{"compound": "amorphous SiO2 with 4.1 OH per nm²", "system": "full inhibitor layer of hexamethyldisilazane (bound by SiMe3(NHSiMe3) + H* → SiC3H9* + SiC3H11N), 1.45 nm² cell, 2.8 molecules per nm²", "method": "optB88-vdW//r2SCAN+rVV10", "remark": "r2SCAN+rVV10 missed its lab check on layers' densities and losses; one patch of a glass that a learned potential made; the slab has a lower form", "mean reaction energy per molecule [eV]": -0.81, "reaction energy of putting back the most weakly held molecule [eV]": -0.55}